Within optB86b-vdW, SrLaAg2Ge2 in P-3m1 is found to have a DOS near E$_F$ (about ±0.2 eV) of 0.668 states/eV per atom.
Al$_3$NiAg$_2$ in P4/mmm, tetragonal (on the lattice of Rh2NiAl3) was studied in HSE12s, where its DOS near E$_F$ (about ±0.2 eV) equals 0.134 states/eV per atom.
Within LDA, TiCu5 in F-43m is found to have a DOS near E$_F$ (about ±0.2 eV) of 0.698 states/eV per atom.
In3Te4 in R-3m (+1% biaxial strain in the (0001) plane) was studied in r2SCAN+D3(BJ), where its DOS near E$_F$ (about ±0.2 eV) equals 0.205 states/eV per atom, its strain-induced change in total energy equals 1.624 meV/atom and its average in-plane normal stress (+ tensile, − compressive) equals 0.778 GPa.
Si$_3$C in C2/m, monoclinic was studied in GGA-PBEsol, where its DOS near E$_F$ (about ±0.2 eV) equals 0.263 states/eV per atom.
Within LDA, AgTiZr in P4/nmm, tetragonal is found to have a DOS near E$_F$ (about ±0.2 eV) of 0.691 states/eV per atom.
indium antimony telluride (In$_3$SbTe$_2$) in Immm, orthorhombic (on the lattice of Sc3SbTe2) was studied in r²SCAN, where its DOS near E$_F$ (about ±0.2 eV) equals 0.249 states/eV per atom.
Within HSE06, SnGe$_3$C$_2$ in Cm, monoclinic (at 2 GPa) is found to have a DOS near E$_F$ (about ±0.2 eV) of 0.251 states/eV per atom.
Within GGA-PBEsol, Pd$_2$Zr$_2$Ca in I4/mmm, tetragonal is found to have a DOS near E$_F$ (about ±0.2 eV) of 0.591 states/eV per atom, a Hill-averaged shear modulus G$_H$ of 28.80 GPa, a VRH Young's modulus of 78.42 GPa, a c$_{11}$ of 149.5 GPa, a c$_{12}$ of 61.26 GPa and a c$_{13}$ of 81.07 GPa.
Ni$_2$Nb in P6/mmm, hexagonal (on the lattice of MoNi2) was studied in r²SCAN, where its DOS near E$_F$ (about ±0.2 eV) equals 1.141 states/eV per atom, its Fermi velocity averaged over the Fermi surface equals 3.731 10⁵ m/s and its maximum local spin moment equals 0.000 μ_B.
Within BEEF-vdW, Ni$_2$AgRu$_3$ in P3m1, trigonal is found to have a DOS near E$_F$ (about ±0.2 eV) of 1.158 states/eV per atom, an electron spin polarization in an energy window around E$_F$ of -41.18 % and a maximum local spin moment of 0.504 μ_B.
Co$_2$CaGeP in I4mm, tetragonal (on the lattice of SrCo2GeP) was studied in r2SCAN+rVV10, where its DOS near E$_F$ (about ±0.2 eV) equals 0.435 states/eV per atom.
Ag$_3$Sc$_2$Ba in P4/mmm, tetragonal (on the lattice of BaY2Ag3) was studied in LDA, where its DOS near E$_F$ (about ±0.2 eV) equals 0.944 states/eV per atom.
Within optB86b-vdW, PtPd in R$\bar{3}$m, rhombohedral is found to have a DOS near E$_F$ (about ±0.2 eV) of 1.916 states/eV per atom and a Fermi velocity averaged over the Fermi surface of 3.358 10⁵ m/s.
Al$_5$W$_3$ in Pmmm, orthorhombic (on the lattice of Nb3Al5) was studied in TPSS, where its DOS near E$_F$ (about ±0.2 eV) equals 0.708 states/eV per atom.
Within GGA-PBEsol, Hf2RuZn in Fm-3m is found to have a DOS near E$_F$ (about ±0.2 eV) of 0.542 states/eV per atom, a Fermi velocity averaged over the Fermi surface of 4.255 10⁵ m/s, a Hill-averaged shear modulus G$_H$ of 49.01 GPa, a VRH Young's modulus of 133.8 GPa, a c$_{11}$ of 216.8 GPa and a c$_{12}$ of 138.2 GPa.